{"compound": "VV⁰ with Ge at a back site in 3C-SiC strained by (−2%, +2%, 0%)", "method": "VASP (PBE)", "axial ZFS parameter [MHz]": 1614, "E [MHz]": 107}